HfO2/SiO2 doped with La on (001)-oriented Si, O atom (bonded to 2 Hf at 2.00 to 2.01 Å and 1 La at 2.32 Å; 4.9 Å from the defect's centre; 2.3 Å into the amorphous HfO2 from the SiO2/HfO2 interface nearest the channel's upper face) at an O vacancy with added H (charge +1; at the SiO2/HfO2 interface nearest the channel's upper face) in a stack; r²SCAN ΔSCF on HSE06 geometries (remark: atoms' shifts narrowly missed their lab check; one small model of the interface; includes a wider rearrangement of the stack; atoms move off their sites; includes this model's interface dipole); O 1s binding energy shift with respect to the average peak position within the amorphous SiO2 on top of the channel without the defect -2.38 eV